We ran r2SCAN on BaZn2GeGa in I4mm and found that its mean density of states in a window of roughly ±0.2 eV centred on E$_F$ is 0.319 states/eV per atom. When Nb2Mo2CN3 in P3m1 is calculated with PBEsol (remark: without LO-TO splitting), the top zone-centre optical mode is 698 cm⁻¹. When RbScGeBr3Cl3 in P1 is calculated with PET-OMat-S (machine-learned potential), the Hill-averaged shear modulus G$_H$ is 4.64 GPa, the VRH Young's modulus is 12.40 GPa, the max. Γ phonon freq. (computed cell) is 285.0 cm⁻¹, the mixing energy relative to RbScGeCl$_6$ and RbScGeBr$_6$ in the P312 structure is -0.647 meV atom⁻¹, the Poisson's ratio (Voigt–Reuss–Hill average) is 0.337 and the speed of sound (longitudinal, polycrystalline) is 2.556 km s⁻¹. When Mg$_4$S$_2$SeTe in Amm2 is calculated with r2SCAN (remark: without LO-TO splitting), the top zone-centre optical mode is 335 cm⁻¹. When GaScIn2N4 in Cmmm is calculated with LDA, the calculated direct gap E$_g$,dir is 1.040 eV. We ran r2SCAN on Hf4Ru in I4/m and found that its crystallographic density D$_x$ is 13.54 g/cm3, its mean NN distance is 2.790 Å, its a is 7.813 Å, its lattice parameter c is 3.275 Å and its average nearest-neighbor distance at the 12-coordinate Hf site is 3.093 Å. Experimentally, CrSi2 (P6422) has a formation enthalpy of -23 kcal/mol, or -0.332 eV/atom (298 K). We ran LAK on hexagonal chromium disilicide (remark: doubtful: it includes the strain energy of another functional's geometry) and found that its ΔE$_f$ is -0.06 eV/atom. We ran r2SCAN+SOC on Ag$_3$SeF$_2$ in Immm and found that its ΔE$_f$ is -0.85 eV/atom. When GaAl4BAs6 in Cm is calculated with GFN1-xTB (tight binding), the Debye temperature Θ$_D$ from the average sound velocity is 327.8 K. We ran PBEsol on Pt2FeCr in I-4m2 and found that its ΔE$_f$ is -0.20 eV/atom. When Ta$_3$MoC$_4$ in Pmmm is calculated with PBEsol, the minimum optical phonon frequency ω$_{min}$ at the Γ point (imaginary modes negative) is 74.47 cm⁻¹. We ran rev-vdW-DF2 on Ti$_2$RuZn in P4/mmm and found that its minimum optical phonon frequency ω$_{min}$ at the Γ point (imaginary modes negative) is 150.5 cm⁻¹. We ran HISS on MnFe$_2$Co$_3$ in P4/mmm ((110) plane strained biaxially by +2.4%) and found that its calculated band-gap energy is 0.00 eV. We ran PBEsol+SOC on YTiCu$_2$ in P4/mmm and found that its magnetic moment per atom is 0.17 μB per atom. When Sc$_2$PbSnO$_6$ in R3 ((0001) plane strained biaxially by +3%) is calculated with HSE06, the calculated direct gap E$_g$,dir is 3.370 eV, the elastic strain energy is 22.60 meV atom⁻¹ and the mean biaxial stress (tension positive) is 9.089 GPa. We ran PET-OMat-S (machine-learned potential) on Sr2MnO2Cl2 in I4/mmm (-1.6% uniaxial strain along [001]) and found that its elastic strain energy is 1.025 meV atom⁻¹ and its σ (uniaxial, tension positive) is -1.106 GPa. We ran r2SCAN+SOC on ZrGe$_2$S$_5$Te in Cm and found that its m$_e$* is 0.49 m₀. We ran PBEsol on CuInGa$_4$Te$_8$ in P-42m and found that its K$_0$ is 35 GPa. We ran LDA on NaScTiPbO$_6$ in R3 and found that its m$_e$* is 0.99 m₀. We ran mBEEF on Co2RuSi2 in I4/mmm (+2% biaxial strain in the (001) plane) and found that its cell volume per atom is 12.1 A^3/atom. We ran HSE06 on KBaBO$_3$ in C2/m and found that its avg. distance from B to its 3 NNs is 1.380 Å. When Cs$_2$LiIrCl$_6$ in Fm-3m is calculated with PET-MAD-S 1.6 (machine-learned potential), the Hill-averaged shear modulus G$_H$ is 12.18 GPa, the VRH Young's modulus is 31.52 GPa, the Poisson's ratio (Voigt–Reuss–Hill average) is 0.294, the speed of sound (longitudinal, polycrystalline) is 3.089 km s⁻¹, the transverse sound velocity v$_t$ of the polycrystalline aggregate is 1.668 km s⁻¹ and the Debye temperature Θ$_D$ from the average sound velocity is 187.8 K. When K2MgBrClI2 in Immm is calculated with RS-DDH, the calculated band-gap energy is 5.75 eV. We ran r2SCAN on BaCa$_3$P$_4$As$_4$ in Cm and found that its cell volume per atom is 23.5 A^3/atom.